According to r²SCAN+rVV10, UO2(C2O4)·3H2O (P21/c) has a m$_{h}$* at 25° from [101] of 1.4 m_e, a m$_{h}$* at 7° from [10−1] of 14 m_e and a b-axis hole effective mass of 31 m_e.

At the r²SCAN level, monoclinic Ag$_{2}$AlTi$_{2}$S$_{6}$ (C2/m, #12) shows a b-axis hole effective mass of 1.1 m_e, a m$_{h}$* (14° from a) of 13 m_e and an effective mass of holes at 14° to the ab-plane normal of 30 m_e.